Crystal	Symmetry	System	Theory	Net moment [μB per atom]
Al<sub>3</sub>Co<sub>8</sub>C	No. 89	fixed W<sub>8</sub>Al<sub>3</sub>C cell	AM05	0.9
MnIn	P6/mmm	+2% uniaxial strain along [11-20], other dimensions held	optB86b-vdW	1.6